| formula | symmetry | functional | result |
|---|---|---|---|
| GaIrS | No. 31 | r²SCAN | sulfur 3p occupation number per atom 4.3; occupied S 3p band center relative to the valence band maximum -4.63 eV |
| C₁₂H₁₆MoO₇P | No. 2 | r2SCAN+rVV10 | phosphorus 3p occupation number per atom 1.6; occupied P 3p band center relative to the valence band maximum -6.00 eV; oxygen 2p occupation number per atom 4.4; occupied O 2p band center relative to the valence band maximum -5.26 eV |
| BaCl₉Cs₃Pb₂ | No. 164 | r2SCAN+rVV10 | cesium 5p occupation number per atom 6.0; occupied Cs 5p band center relative to the valence band maximum -7.60 eV; barium 5p occupation number per atom 6.0; occupied Ba 5p band center relative to the valence band maximum -11.48 eV; lead 6s occupation number per atom 2.0; occupied Pb 6s band center relative to the valence band maximum -6.05 eV |
| Ag₃Ca₄Sn | No. 166 | r²SCAN | silver 4d occupation number per atom 9.9; barycentre of the filled part of the Ag 4d band referenced to the Fermi energy -5.02 eV; tin 5s occupation number per atom 1.7; barycentre of the filled part of the Sn 5s band referenced to the Fermi energy -7.24 eV; tin 5p occupation number per atom 4.2; barycentre of the filled part of the Sn 5p band referenced to the Fermi energy -1.73 eV |
| Ag₂O₈PdS₂ | No. 2 | r²SCAN | silver 4d occupation number per atom 9.9; occupied Ag 4d band center relative to the valence band maximum -1.10 eV; palladium 4d occupation number per atom 8.6; occupied Pd 4d band center relative to the valence band maximum -1.57 eV; sulfur 3p occupation number per atom 1.2; occupied S 3p band center relative to the valence band maximum -7.45 eV |
| Li₄O₆PbPt | No. 5 | r²SCAN | lead 6s occupation number per atom 1.0; occupied Pb 6s band center relative to the valence band maximum -7.30 eV; lead 6p occupation number per atom 0.9; occupied Pb 6p band center relative to the valence band maximum -4.32 eV; platinum 5d occupation number per atom 7.6; occupied Pt 5d band center relative to the valence band maximum -3.52 eV |
| In₂Na₂S₃ | No. 12 | r²SCAN | indium 5s occupation number per atom 1.0; occupied In 5s band center relative to the valence band maximum -5.61 eV; indium 5p occupation number per atom 1.7; sulfur 3p occupation number per atom 4.9; occupied S 3p band center relative to the valence band maximum -2.27 eV |
| CCoFe₂Ga | No. 12 | r²SCAN | iron 3d occupation number per atom 6.6; barycentre of the filled part of the Fe 3d band referenced to the Fermi energy -2.90 eV; cobalt 3d occupation number per atom 7.7; barycentre of the filled part of the Co 3d band referenced to the Fermi energy -2.30 eV; gallium 4s occupation number per atom 1.3; barycentre of the filled part of the Ga 4s band referenced to the Fermi energy -7.59 eV |